Q: What does HSE06 give for a (11-20) slab of trigonal Ti-Ag-Al compound Ti2AgAl3 (P3m1, trigonal) (5.8 Å film)?
A: The density of states within about 0.2 eV of the Fermi level is 0.497 states/eV per atom.

Task: estimate the LDA result for the (100) surface of CaScTaIr2 (I-4m2) (4.3 Å film).
Answer: density of states within about 0.2 eV of the Fermi level 1.125 states/eV per atom

Task: estimate the HSE06 result for a (11-20) slab of rhombohedral titanium silver telluride (Ti3AgTe6) (R-3, rhombohedral) (6.6 Å film).
Answer: density of states within about 0.2 eV of the Fermi level 0.458 states/eV per atom

Task: estimate the rVV10 result for a (100) slab of tetragonal UPTe (I4/mmm, tetragonal) (4.0 Å film).
Answer: density of states within about 0.2 eV of the Fermi level 1.202 states/eV per atom, spin polarisation near the Fermi level 87.38 % and largest spin moment on one atom 2.031 μB

Task: estimate the r²SCAN+rVV10 result for a (010) slab of monoclinic Sr2Ni2As2N (C2/m, monoclinic) (9.9 Å film).
Answer: density of states within about 0.2 eV of the Fermi level 0.553 states/eV per atom

Q: What does HISS give for the (001) surface of LaZr2Sn (Cmcm) (8.8 Å film)?
A: The density of states within about 0.2 eV of the Fermi level is 1.047 states/eV per atom.

Task: estimate the r²SCAN+rVV10+SOC result for a (110) slab of tetragonal W-Ir-Pt compound W2IrPt (P4/mmm, tetragonal) (9.6 Å film) (remark: doubtful).
Answer: density of states within about 0.2 eV of the Fermi level 0.712 states/eV per atom

Q: What does LDA give for the (110) surface of TiAgAl2 (P4mm) (6.3 Å film)?
A: The density of states within about 0.2 eV of the Fermi level is 0.764 states/eV per atom.

Task: estimate the r2SCAN result for a (001) slab of monoclinic V-Rh compound VRh (P2/m, monoclinic) (13.0 Å film).
Answer: density of states within about 0.2 eV of the Fermi level 0.945 states/eV per atom

Q: What does WC give for the (100) surface of IrPdGe (P4/nmm) (9.6 Å film)?
A: The density of states within about 0.2 eV of the Fermi level is 0.626 states/eV per atom.

Q: What does HISS give for a (001) slab of orthorhombic Y-Co-In compound YCo2In (Pmma, orthorhombic) (14.1 Å film)?
A: The density of states within about 0.2 eV of the Fermi level is 0.316 states/eV per atom, the spin polarisation near the Fermi level is 15.34 % and the largest spin moment on one atom is 2.123 μB.

Q: What does HSE06 give for tetragonal Mn-Fe-Ni compound MnFe2Ni (P4mm, tetragonal)?
A: The density of states within about 0.2 eV of the Fermi level is 0.304 states/eV per atom, the spin polarisation near the Fermi level is -35.80 % and the largest spin moment on one atom is 3.540 μB.

Task: estimate the HSE06 result for a (010) slab of orthorhombic In-Al compound In2Al (Fddd, orthorhombic) (7.2 Å film).
Answer: density of states within about 0.2 eV of the Fermi level 0.441 states/eV per atom

Task: estimate the optB88-vdW result for the (110) surface of CoNiCu (P4mm) (3.5 Å film).
Answer: density of states within about 0.2 eV of the Fermi level 1.374 states/eV per atom, spin polarisation near the Fermi level -67.28 % and largest spin moment on one atom 1.804 μB

Q: What does LDA give for tetragonal Ca-Rh-Ir-Sn compound CaRhIrSn2 (P4/nmm, tetragonal)?
A: The density of states within about 0.2 eV of the Fermi level is 0.525 states/eV per atom.

Q: What does HSEsol give for the (001) surface of Ag3Al (C2/c) (4.7 Å film)?
A: The density of states within about 0.2 eV of the Fermi level is 0.352 states/eV per atom.